{"formula": "W2C", "sg": "P-31m", "case": "dilute Pt solute", "xc": "DFT (r2SCAN)", "remark": "it replaces W", "E_sol at the solubility limit [eV]": 1.82, "volume change ΔV [Å³ per solute atom]": 1.9}
{"formula": "hexagonal Mn3Sn", "sg": "P6_3/mmc, hexagonal", "case": "dilute Cu impurity", "xc": "DFT (r2SCAN)", "remark": "it replaces Mn", "E_sol at the solubility limit [eV]": 0.47, "volume change ΔV [Å³ per solute atom]": -2.4}
{"formula": "NiAs-type PtBi", "case": "dilute Cu impurity", "xc": "DFT (r2SCAN)", "remark": "it replaces Pt", "E_sol at the solubility limit [eV]": 0.58, "volume change ΔV [Å³ per solute atom]": -2.9}
{"formula": "Mg2CoIr5B2", "sg": "P4/mbm, tetragonal", "case": "dilute Si impurity", "xc": "DFT (r2SCAN)", "remark": "it replaces Co", "E_sol at the solubility limit [eV]": -0.17, "volume change ΔV [Å³ per solute atom]": -2.2}